{"formula": "a 2-atom Zn cluster on bare Ge(100), with buckled dimers (p(2×2))", "case": "lowest flat-lying form", "xc": "r²SCAN+rVV10", "remark": "may include a change of the surface itself", "closest Zn···Zn contact within the cluster [angstrom]": 2.39, "shortest adsorbate–Ge(surface) distance [angstrom]": 2.42, "net Bader charge of the cluster [e]": 0.50, "net Hirshfeld spin moment of the cluster [μB]": 0.0, "cluster–support adhesion energy, E_adh (gas-phase cluster fixed in the adsorbed geometry as reference, positive for binding) [eV]": 2.90}
{"formula": "cluster of 2 zinc atoms on an octahedrally coordinated (1T) HfS2 monolayer", "case": "lowest-energy 3D or upright configuration", "xc": "r²SCAN+rVV10", "closest Zn···Zn contact within the cluster [angstrom]": 2.45, "shortest adsorbate–S(surface) distance [angstrom]": 2.43, "net Bader charge of the cluster [e]": 0.79, "net Hirshfeld spin moment of the cluster [μB]": 0.6, "cluster–support adhesion energy, E_adh (gas-phase cluster fixed in the adsorbed geometry as reference, positive for binding) [eV]": 0.88}
{"formula": "Zn_2 cluster supported on a MoSe2 monolayer", "case": "most stable flat-lying geometry", "xc": "r²SCAN+rVV10", "closest Zn···Zn contact within the cluster [angstrom]": 2.73, "shortest adsorbate–Se(surface) distance [angstrom]": 3.12, "net Bader charge of the cluster [e]": 0.20, "net Hirshfeld spin moment of the cluster [μB]": 0.0, "cluster–support adhesion energy, E_adh (gas-phase cluster fixed in the adsorbed geometry as reference, positive for binding) [eV]": 0.57}
{"formula": "clean GaAs(110) surface with an adsorbed Zn_4 cluster", "case": "lowest-energy 3D or upright configuration", "xc": "r²SCAN+rVV10", "remark": "may include a change of the surface itself", "closest Zn···Zn contact within the cluster [angstrom]": 2.49, "shortest adsorbate–As(surface) distance [angstrom]": 2.45, "net Bader charge of the cluster [e]": 0.89, "net Hirshfeld spin moment of the cluster [μB]": 0.0, "cluster–support adhesion energy, E_adh (gas-phase cluster fixed in the adsorbed geometry as reference, positive for binding) [eV]": 3.44}
{"formula": "a 5-atom Zn cluster on Rh(111)", "case": "lowest flat-lying form", "xc": "DFT (PBEsol)", "closest Zn···Zn contact within the cluster [angstrom]": 2.66, "shortest adsorbate–Rh(surface) distance [angstrom]": 2.51, "net Bader charge of the cluster [e]": 1.13, "net Hirshfeld spin moment of the cluster [μB]": 0.0, "cluster–support adhesion energy, E_adh (gas-phase cluster fixed in the adsorbed geometry as reference, positive for binding) [eV]": 9.60}
{"formula": "clean TaC(100) surface with an adsorbed Zn_6 cluster", "case": "most stable flat-lying geometry", "xc": "r²SCAN+rVV10", "closest Zn···Zn contact within the cluster [angstrom]": 2.60, "shortest adsorbate–C(surface) distance [angstrom]": 2.16, "net Bader charge of the cluster [e]": 0.42, "net Hirshfeld spin moment of the cluster [μB]": 0.0, "cluster–support adhesion energy, E_adh (gas-phase cluster fixed in the adsorbed geometry as reference, positive for binding) [eV]": 7.25}